DFT results

tetragonal K4Ru2OF10 (I4/mmm, no. 139) by r²SCAN => O NQCC (absolute value) 0.491 MHz, frequency of the uppermost O NQR line 0.147 MHz
trigonal RbAgNpCl6 (P-31c, no. 163) by r2SCAN+rVV10 => conduction-band effective mass 32.00 m_0
orthorhombic BaCa2Au2 (Cmc21, no. 36) by r²SCAN => shortest Ca–Au bond length 2.99 angstrom, shortest Ba–Au bond length 3.43 angstrom
triclinic C14H14N2O2S2 (P-1, no. 2) by r2SCAN+rVV10 => mean Bader effective charge Q_B of C 0.05 e, mean Bader effective charge Q_B of H 0.12 e, mean Bader effective charge Q_B of O -1.38 e, mean Bader effective charge Q_B of N -1.36 e, mean Bader effective charge Q_B of S 1.55 e
hexagonal Hf6NiAl2 (P-62m, no. 189) by r²SCAN => σ_abs/V for a small spherical nanoparticle in water at λ = 400–700 nm 15 μm²/μm³, σ_abs/V for a small spherical nanoparticle in water at λ = 700–1350 nm 5.8 μm²/μm³
vacancy-ordered double perovskite Rb2TiBr6 by r2SCAN+rVV10 => energy spacing of the two uppermost valence bands 0.00 eV
orthorhombic FrBaSb (Pnma, no. 62) by r2SCAN+rVV10 => Ba 5p orbital occupancy per atom 6.0, barycentre of the filled part of the Ba 5p band referenced to the valence band edge E_v -13.41 eV, Sb 5s orbital occupancy per atom 1.8, barycentre of the filled part of the Sb 5s band referenced to the valence band edge E_v -7.29 eV, Sb 5p orbital occupancy per atom 4.9, barycentre of the filled part of the Sb 5p band referenced to the valence band edge E_v -0.54 eV
tetragonal La2Ir3ZnGa4 (P-4m2, no. 115) by r²SCAN (remark: metallic, and in good metals electrons carry most of the heat) => bulk/shear modulus ratio 6.01, longitudinal sound velocity 3.83 km/s, shear wave velocity 1.41 km/s, average sound speed v_avg 1.61 km/s, characteristic Debye temperature Θ 179 K, minimum phonon thermal conductivity 0.52 W m⁻¹ K⁻¹
Hf5Pd9P7 (Amm2) by r²SCAN (remark: metallic, and in good metals electrons carry most of the heat) => bulk/shear modulus ratio 2.96, longitudinal sound velocity 4.70 km/s, shear wave velocity 2.27 km/s, average sound speed v_avg 2.55 km/s, characteristic Debye temperature Θ 304 K, minimum phonon thermal conductivity 0.83 W m⁻¹ K⁻¹
monoclinic Ag2TiV2Se6 (C2/m, no. 12) by r²SCAN => PDOS(E_F) of silver 4d orbitals per eV per atom of Ag 0.024, PDOS(E_F) of titanium 3d orbitals per eV per atom of Ti 0.052, PDOS(E_F) of vanadium 3d orbitals per eV per atom of V 0.63, PDOS(E_F) of selenium 4p orbitals per eV per atom of Se 0.12
tetragonal NH4CrF4 (P42/mbc, no. 135) by r2SCAN+U+rVV10 => electron effective mass in the ab plane 0.92 m_0
hexagonal CePrH2Cl4 (P-6m2, no. 187) by HSE (remark: 4f levels left out) => theoretical smallest direct band-gap energy E_g,dir 4.34 eV